Within r2SCAN+rVV10, the reaction Mo(NMe2)4 → C8H23MoN4* + H* (by C-H scission; Mo(NMe2)4 = tetrakis(dimethylamido)molybdenum) at a full inhibitor layer of (dimethylamino)trimethylsilane (bound by SiMe3(NMe2) → SiC5H14N* + ½ H2; 2.0 per nm²) on clean Mo(110) surface (cell footprint 1.54 nm²) is found to have a Bader charge on the reacting Mo atom in the transition state of 0.15 e, a Bader charge on the reacting C atom in the transition state of 0.33 e and a Bader charge on the reacting H atom in the transition state of -0.30 e.